Crystal, Space group, Case, Method, Remark, Result
diamond cubic Si, Fd-3m, "interstitial Fe next to interstitial H, charge +2, spin 3/2, about Cs symmetry, nucleus: Si with 4 Si at 2.36 to 2.41 Å and 1 Fe at 2.77 Å, 2.77 Å from the atom with the most spin, mean of 2 alike", r2SCAN on HSE06 geometries, -, N↑ − N↓ in the atom's Voronoi cell -0.003 electrons
an O vacancy near the interface of amorphous Al2O3 on amorphous InGaZnO4, -, "1.6 Å into the amorphous InGaZnO4 from interface 2, at a site bonded to 2 In + 2 Zn", TASK, one site in one model; includes a wider rearrangement of the stack; not converged with the cell's size; a lower structure may be missing; the same calculation in HSE06 missed its lab check, "disproportionation energy U_eff for 2 D^q → D^(q+1) + D^(q−1), q = +1 -0.85 eV"
amorphous HfO2 with 6.7 OH per nm², -, "reaction O-[C3H9Si]* + HfCl4 → O-HfCl3* + [C3H9Si]Cl at a full inhibitor layer of (dimethylamino)trimethylsilane (bound by SiMe3(NMe2) + H* → SiC3H9* + C2H7N; 2.5 per nm²), less one molecule per cell,, 1.19 nm² cell", r2SCAN+rVV10, one patch of a glass that a learned potential made, reacting Si-Cl distance at the transition state 2.38 Å; reacting Hf-O distance at the transition state 1.98 Å; reacting Si-O distance at the transition state 2.30 Å; reacting Hf-Cl distance at the transition state 2.59 Å
C54-TiSi2, -, substitutional As on the Si site (As_Si), GGA-PBEsol, not checked against measurements, V_rel 1.9 Å^3; strain derivative of the formation energy under tensile biaxial strain in the (001) plane -39 meV/%; formation energy change per unit tensile strain under [100] uniaxial stress -18 meV/%
interstitial H in amorphous In-Zn oxide (In:Zn = 2:1), -, "charge +1, as a hydroxyl whose O is bonded to Zn at 2.12 Å, In at 2.13 Å, In at 2.25 Å, with the next O 1.52 Å from H", r2SCAN meta-GGA, a learned potential made the glass; this method's wavenumbers just missed their lab check, calculated harmonic O-H stretch frequency 2585 cm⁻¹; O–H distance 1.023 Å; H Bader charge 0.64 e
tetragonal ZrO2, -, substitutional Hf on the Zr site (Hf_Zr), DD-RSH-CAM, "spin-orbit coupling matters here, and is left out; less sure for a partly filled d or f shell; the carriers may be the host's own; a charge may not be stable", ε(2+/0) − Ev 2.02 eV; Ec − ε(2+/0) 4.65 eV
5L MoSe2 (AbA/CaC/AbA/CaC/AbA stacking), -, "stacking sequence read from the bottom up, capital letters denote anions", HSE06 on r2SCAN+rVV10 geometries, not checked against measurements, valence-band maximum (VBM) at Γ vs. vacuum above the slab -5.447 eV; wavefunction weight on layer 1 from the bottom at the valence band edge Ev 5 %; wavefunction weight on layer 2 from the bottom at the valence band edge Ev 25 %; wavefunction weight on layer 3 from the bottom at the valence band edge Ev 40 %; wavefunction weight on layer 4 from the bottom at the valence band edge Ev 25 %; wavefunction weight on layer 5 from the bottom at the valence band edge Ev 5 %
an isolated pair of neutral Ge atoms, -, "lowest electronic state found, relative to the separate atoms", scalar-relativistic r2SCAN, not checked against measurements, potential energy of interaction with the atoms 1.2 Å apart 38.93 eV; potential energy of interaction with the atoms 1.3 Å apart 24.09 eV; potential energy of interaction with the atoms 1.4 Å apart 14.50 eV; potential energy of interaction with the atoms 1.5 Å apart 8.231 eV; potential energy of interaction with the atoms 1.6 Å apart 4.135 eV; potential energy of interaction with the atoms 1.8 Å apart -0.199 eV
amorphous InGaZnO4 (cooled at 270 K/ps), -, "O atom (bonded to 2 In and 1 Ga; to 3 In and 1 Ga without the defect; 2.29 Å from the defect) at an O vacancy (charge 0; the missing O was bonded to 1 In and 2 Ga; nearest metals Ga at 1.7 Å, In at 2.0 Å, Ga at 2.1 Å, Ga at 3.0 Å and Zn at 3.3 Å)", r2SCAN meta-GGA, not checked against measurements; a learned potential made the glass; with the core hole its sign may differ, "initial-state O 1s binding energy relative to the average for oxygen in the defect-free film -0.39 eV; O 1s BE shift (initial state only, same atom, defective minus pristine) 0.28 eV"
elementary step cyclo[CH2CH2CH2CH2CH]* → cyclo[CH2CH2CH2CHCH]* + H* on the Ru(10-11) surface, -, -, rev-vdW-DF2, not checked against measurements, "surface reaction energy ΔE, each adsorbate in its own cell -0.64 eV"
excess Cu atom in non-crystalline GeSe2, -, "q = +1, ensemble mean over amorphous models, lowest-energy site in each", r2SCAN meta-GGA, this method missed its lab check; a learned potential made the glass; the guest binds to a flaw of the glass in some cells, nearest-neighbor distance of Cu 2.34 Å
the reaction 20 CoSi2(s) + Co(iPr-amd)2(g) → Si3N4(s) + 21 CoSi(s) + 16 SiC(s) + 17 H2(g), -, "iPr-amd: N,N'-diisopropylacetamidinate", rev-vdW-DF2, "this method missed its lab check, putting depositions too far uphill", reaction energy from total electronic energies -10.47 eV; reaction Gibbs energy at 200 °C with all gaseous species at partial pressures of 1 bar -21.76 eV; reaction Gibbs energy at 300 °C with all gaseous species at partial pressures of 1 bar -23.35 eV; reaction Gibbs energy at 400 °C with all gaseous species at partial pressures of 1 bar -24.94 eV